Simulation summary

crystal; space group; functional; remark; energy of mixing from CuBSe2 and AgBSe2 in the I-42d structure [meV/atom]
CuAgB2Se4; I-4; HSE; doubtful: the cell and its end members may not have kept one structure; 22.12